NaLiAu2Pb2Te4 (P2), -2% uniaxial strain along [100] by GGA-PBEsol -> energy relative to the unstrained cell 0.972 meV/atom, uniaxial stress, positive in tension -0.511 GPa